DFT results

## amorphous SiO$_2$ film surface with an areal OH density of 4.1/nm², MoF6 adsorbed on a full inhibitor layer of bis(dimethylamino)dimethylsilane (bound by SiMe2(NMe2)2 + H* → SiC4H12N* + C2H7N; 2.1 per nm²), 1.45 nm² cell
rev-vdW-DF2//r²SCAN+rVV10 results
remark: not checked against measurements; one patch of a glass that a learned potential made; the slab has a lower form
molecular adsorption energy, E(surface + molecule) − E(surface) − E(molecule): -0.60 eV

## indium zinc oxide (amorphous, 1 In per 2 Zn), Zn atom (bonded to 5 O; 3.78 Å from the defect) at an O vacancy (charge +2; the missing O was bonded to 3 In and 2 Zn; nearest metals Zn at 2.2 Å, In at 2.4 Å, In at 2.4 Å, Zn at 2.4 Å and In at 2.6 Å)
r2SCAN results
remark: such values missed their lab check; a learned potential made the glass
⁶⁷Zn NMR quadrupolar coupling parameter C_Q: -30.1 MHz
asymmetry parameter η of the electric field gradient tensor: 0.89

## baddeleyite-type hafnia, H interstitial paired with Ti incorporated on the Hf sublattice, charge 0, spin 1/2, about C1 symmetry
PBEsol on HSE06 geometries results
summed spin population Σρ(H): 0.01 electrons
summed spin population Σρ(Hf): 0.06 electrons
summed spin population Σρ(O): 0.11 electrons
summed spin population Σρ(Ti): 0.82 electrons

## the gas-phase reaction La(hfac)3 → La(hfac)2 + hfac, hfac: hexafluoroacetylacetonato
a collision-limit estimate on ωB97M-V//PBE0-D3(BJ) results
remark: not checked against measurements
upper-limit estimate of log10(k$_∞$ / s⁻¹) at T = 200 °C: -30.0
upper-limit estimate of log10(k$_∞$ / s⁻¹) at T = 300 °C: -21.0
upper-limit estimate of log10(k$_∞$ / s⁻¹) at T = 400 °C: -14.7

## gas-phase dissociation Cu(acac)(CNMe)⁻ → Cu(acac) + CNMe⁻ (as loosely held pieces), CNMe: methyl isocyanide, acac: acetylacetonato
ωB97M-V//ωB97X-D3(BJ) results
remark: not checked against measurements; the ion is at best metastable; a dipole-bound anion wouldn't show in this basis
energy change on dissociation at 0 K: 1.87 eV

## monoclinic (P21/c) ZrO$_2$ with Gd on 6.25% of cation sites and F on 3.12% of anion sites, stress-free, one quasi-random Zr30Gd2O62F2 cell
r²SCAN+rVV10 results
angle between the a and c axes of the monoclinic cell (β): 99.0 °
volume per cation: 35.55 Å3

## reaction CH3O* → CH3* + O* on Si-terminated ZrSi2(021) (axes c < a < b)
harmonic transition-state theory on RPBE//rev-vdW-DF2 results
log10(k$_1$/s⁻¹), forward step, T = 200 °C: -2.9
log10(k$_1$/s⁻¹), forward step, T = 300 °C: -0.1
log10(k$_1$/s⁻¹), forward step, T = 400 °C: 1.9
log₁₀(k_−1/s⁻¹), reverse step, per site with θ = 1 for each reacting adsorbate, T = 300 °C: -10.9

## wurtzite GaN with 8.33% Y on the cation sublattice, (0001) film at +1% biaxial strain, one quasi-random Ga44Y4N48 cell
r2SCAN results
remark: not checked against measurements
open-circuit longitudinal sound velocity along the c axis: 7.46 km/s